Computed values

* YPb3 (Pm-3m, #221): optB88-vdW formation energy -0.31 eV per atom; vs experiment: formation enthalpy -112.1 kJ/mol (direct isoperibol calorimetry)
* SrPdO2 (P4/mmm), -1% biaxial strain in the (100) plane: PET-MAD-S 1.6 (machine-learned potential) energy relative to the unstrained cell 2.123 meV/atom, mean in-plane stress, positive in tension -2.527 GPa